First-principles data

| formula | space group | method | theoretical least direct gap [eV] |
|---|---|---|---|
| Cu₂BeI₄ | I4̄ | HSE06 | 3.78 |
| RbCa(OH)₃ | R3c | HSE06 | 5.83 |